Within revTPSS, trigonal Al2InNP2 in #156 is found to have an E_form of -0.40 eV per atom.

Within DFT-HSE06, tetragonal ordered Mg0.5Zn0.5S0.25Se0.75 in #113 (superlattice with a 2 + 2 repeat) is found to have a calculated band gap of 3.06 eV.

Mg3ZnSe2S2 in Cmm2 (1 + 1 superlattice) was studied in DFT-r2SCAN, where its absorption edge at α = 10 μm⁻¹ equals 4.154 eV, its reflectance at 589 nm equals 14.92 %, its 589 nm refractive index equals 2.259, its absorption index k at 589 nm equals 0.000, its 193 nm refractive index equals 2.555 and its absorption index k at 193 nm equals 1.547.

UCo2Ni2Sn in Imm2 (1 + 1 superlattice) was studied in PET-OMat-S (machine-learned potential), where its highest phonon frequency at q = 0 for the cell used in the calculation equals 323.8 cm⁻¹.

orthorhombic Eu2Ca2As2O in #35 (superlattice with a 2 + 2 repeat) was studied in SevenNet-0 (machine-learned potential), where its average volume per atom equals 24.5 Å³ per atom.

Within DFT-PBEsol, rhombohedral RhNaSe2 in #166 is found to have a B0 of 58 GPa.

Within AM05, tetragonal AlFeMn2 in #123 is found to have an electronic DOS in a window of about ±0.4 eV centered on the Fermi energy of 0.975 states/eV per atom, a spin polarisation of the electronic states near the Fermi level of 10.21 % and a largest on-site spin moment of 1.813 μ_B.

Within PBEsol+DMFT, rhombohedral Ti2CdC in #166 is found to have a calculated band gap of 0.00 eV.

orthorhombic ordered Pb2CdSe1.5S1.5 in #47 (superlattice with a 1 + 1 repeat) was studied in DFT-r2SCAN, where its hole conductivity effective mass (directional harmonic mean) equals 0.259 mₑ.

tetragonal FeRu2Sc3 in #123 was studied in DFT-HSE06, where its calculated band gap equals 0.00 eV.

tetragonal Al4Au3SrBaAs in #115 (superlattice with a 2 + 2 repeat) was studied in DFT-r2SCAN, where its crystal density equals 7.527 g/cm^3, its mean NN distance equals 2.781 Å, its length of lattice vector a equals 4.596 Å, its c-axis length equals 20.86 Å, its Ba–neighbour distance averaged over the 18 closest atoms equals 3.565 Å and its Sr–neighbour distance averaged over the 18 closest atoms equals 3.507 Å.

Cd3MgSe4 in R3m was studied in DFT-r2SCAN, where its hole conductivity effective mass (directional harmonic mean) equals 0.320 mₑ.

rhombohedral RhCsS2 in #166 was studied in DFT-PBEsol, where its average volume per atom equals 21.5 Å³ per atom.

Within MS-B86bl, hexagonal Au4PdSr in #187 (remark: doubtful: it includes the strain energy of another functional's geometry) is found to have an E_form of -0.52 eV per atom.

Within DFT-r2SCAN, tetragonal ordered TiTa0.5Nb0.5Bi in #99 (superlattice with a 1 + 1 repeat) is found to have an E_form of 0.01 eV per atom.

trigonal GeGaBiSe in #156 was studied in MACE-MPA-0+D3(BJ) (machine-learned potential), where its E_form equals -0.14 eV per atom.

orthorhombic GaAlTe3 in #44 (superlattice with a 1 + 1 repeat) was studied in SOGGA, where its absorption edge at α = 10 μm⁻¹ equals 2.276 eV, its reflectance at 589 nm equals 32.04 %, its 589 nm refractive index equals 3.576, its absorption index k at 589 nm equals 0.329, its 193 nm refractive index equals 1.323 and its absorption index k at 193 nm equals 2.321.

Pt10SnPb in Pmmm (1 + 1 superlattice) was studied in PET-OMat-S (machine-learned potential), where its E_form equals -0.12 eV per atom.

Within DFT-HSE06, a sheet of PbAt2 is found to have an IP of 6.37 eV.

Within DFT-PBEsol, HfTiCSi in Pm is found to have an E_form of -0.76 eV per atom.

Within vdW-DF-cx, TiAu2 in I4/mmm (remark: doubtful: it includes the strain energy of another functional's geometry) is found to have an E_form of -0.45 eV per atom.

Within DFT-PBEsol, hexagonal CdMnSe2 in #187 (superlattice with a 4 + 4 repeat) (remark: not the ground state) is found to have an electronic DOS in a window of about ±0.4 eV centered on the Fermi energy of 0.421 states/eV per atom, a spin polarisation of the electronic states near the Fermi level of -3.91 % and a largest on-site spin moment of 3.892 μ_B.

Within DFT-HSE06, NbWC2 in Pmm2 (1 + 1 superlattice) is found to have a calculated band gap of 0.00 eV.

trigonal PtTaSe3Te in #156 was studied in rVV10, where its electronic DOS in a window of about ±0.4 eV centered on the Fermi energy equals 0.398 states/eV per atom.

Au2AgIn in Pmmn was studied in DFT-PBEsol, where its average volume per atom equals 17.8 Å³ per atom.

Within DSH, monoclinic LaBr2I in #11 is found to have a calculated band gap of 4.64 eV.

Within MACE-MPA-0 (machine-learned potential), orthorhombic RuBC in #25 (superlattice with a 1 + 1 repeat) is found to have a θD from the mean sound velocity of 535.0 K.

rhombohedral ordered VSi0.5Ge0.5O2 in #166 (superlattice with a 2 + 2 repeat) was studied in DFT-r2SCAN, where its average volume per atom equals 11.3 Å³ per atom.

Within DFT-PBEsol, tetragonal ordered Cs0.5K0.5TlPb in #99 is found to have an average volume per atom of 38.3 Å³ per atom.

Mg2ZrTiO6 in R3 (1 + 1 superlattice) was studied in optB88-vdW (remark: doubtful), where its hole conductivity effective mass (directional harmonic mean) equals 3.032 mₑ.

Within DFT-PBEsol, tetragonal yttrium orthoniobate is found to have a median optical transition energy of 7.878 eV.

Within PBEsol+DMFT, tetragonal Ag2Zn2FeHf in #115 (superlattice with a 2 + 2 repeat) is found to have a maximum long-time d-shell magnetic moment in the paramagnetic phase of 1.946 μ_B, a max. instantaneous d moment of 2.386 μ_B and a quasiparticle mass renormalisation of 4.123.